intermetallic In6Sn7 (space group R-3m) | GGA-PBEsol | volume: 27.7 Å³ per atom
ZrCrB (space group P4/nmm) | GGA-PBEsol | volume: 12.6 Å³ per atom
V5Si (space group Cmmm) | SevenNet-0 (machine-learned potential) | volume: 13.2 Å³ per atom
intermetallic Sc2RuSn (space group P4/mmm) | r²SCAN | volume: 19.5 Å³ per atom